{"formula": "rhombohedral CaSi4C4", "sg": "R-3m", "xc": "r2SCAN", "crystal density [g/cm3]": 3.18, "cohesive energy (E_coh) [eV/atom]": 5.93}
{"formula": "stannite ZnCu2SiTe4", "sg": "I-42m", "case": "temperature: 300", "xc": "Boltzmann equation in r2SCAN", "directionally averaged lattice thermal conductivity κL at room temperature from the r2SCAN phonon BTE [W/(m K)]": 8.41, "lattice thermal conductivity along the least conductive direction at room temperature (BTE, r2SCAN) [W/(m K)]": 7.22, "κL anisotropy (max/min) at room temperature from the r²SCAN phonon BTE": 1.25, "r2SCAN Boltzmann-equation mean phonon linewidth relative to frequency at room temperature [%]": 1.02, "r2SCAN BTE coherent share of κ_lat at room temperature [%]": 1.16}
{"formula": "triclinic NaAsP2S6", "sg": "P1", "xc": "r2SCANh", "ΔHf [eV/atom]": -0.5}
{"formula": "PrNi2AlSi2", "sg": "Cmmm", "xc": "PBEsol", "average volume per atom [Å³ per atom]": 15}
{"formula": "monoclinic Ni6Li13Ge5O21F3", "sg": "Cm", "xc": "r2SCAN", "average volume per atom [Å³ per atom]": 9}
{"formula": "KSrBiTeO6", "sg": "P21", "xc": "r2SCAN", "shear modulus [GPa]": 46, "Young's modulus (Y) [GPa]": 121}
{"formula": "RhTe2", "sg": "Pnma", "xc": "PBEsol", "lowest Drude plasma frequency in any crystal direction [eV]": 1.48, "maximum plasma frequency over all directions [eV]": 3.13, "a-axis plasma energy ħω_p [eV]": 3.13, "intraband plasma frequency for b-axis polarisation [eV]": 2.07, "unscreened plasma frequency along c [eV]": 1.48, "Fermi velocity (RMS average) [10⁵ m/s]": 3.52}
{"formula": "tetragonal Ni4YAs2", "sg": "P42/mnm", "xc": "r2SCAN", "average volume per atom [Å³ per atom]": 14}